[r2SCAN+rVV10] BrCl3PdTl2 (Amm2, #38): bulk over shear modulus = 2.09, longitudinal sound speed = 2.40 km/s, transverse sound speed = 1.30 km/s, mean sound speed = 1.45 km/s, Debye temperature = 138 K, minimum lattice thermal conductivity = 0.29 W/(m K)
[r2SCAN+rVV10 shifted to the HSE06 gap] KNaTl2Br8 (I-4): computed onset above band gap = 0.03 eV, onset of direct absorption at 10 per μm = 3.20 eV, direct absorption at 589 nm = 0.00 per μm, efficiency of an ideal solar cell 0.5 μm thick by direct absorption = 11.2 %